Calculated properties

Ni3Si4 [C2/m] by DFT-r2SCAN -> average bond length from Ni to its 8 closest atoms 2.368 Å
FeNi4Al3 [Cmmm] by DFT-PBEsol (remark: not the ground state) -> average bond length from Ni to its 8 closest atoms 2.465 Å
Hf4Pt2NiPdGe4 [Cm] by DFT-HSE06 -> average bond length from Ni to its 8 closest atoms 2.555 Å, average bond length from Pd to its 8 closest atoms 2.630 Å
CaNi2Pd2Ga6 [Amm2] by DFT-r2SCAN -> average bond length from Ni to its 8 closest atoms 2.517 Å